DFT results

crystal, symmetry, case, functional, remark, E_vac − E_F [eV]
AgCrTe2 (11-20) surface, R-3m, 7.9 Å slab, GGA-PBEsol, -, 4.81
Co3PdNi2 (11-20) surface, P3m1, 5.1 Å slab, r2SCAN+rVV10, -, 4.49
PdAg2, Pnma, "(001) surface, 9.1 Å film", GGA-PBEsol, doubtful, 4.69
TiCo3, -, "thin (0001)-oriented layer, around 8 angstroms thick, outermost titanium swapped out for manganese", DFT-LDA, -, 5.06
Ba2IrPdIn4 (010) surface, Amm2, 6.8 Å slab, r²SCAN, -, 3.01
TaPd (101) surface, P4/mmm, 11.5 Å slab, r2SCAN+SOC, -, 4.74
Mg2Ir2Al, Immm, "(010) surface, 5.6 Å film", r²SCAN, -, 3.85
Sc2TeS (11-20) surface, R3m, 3.8 Å slab, r²SCAN, -, 3.66
RuIn3, -, "thin (100)-oriented layer, ca. 7 Å thick", r²SCAN, doubtful, 4.07
Hf3NbCN2 (010) surface, Imm2, 6.8 Å slab, r²SCAN, -, 2.98
ZrRuNiIn (110) surface, F-43m, 4.5 Å slab, HSE, -, 4.03
Ta4GaB (110) surface, P4/mcc, 8.5 Å slab, SOGGA, -, 4.05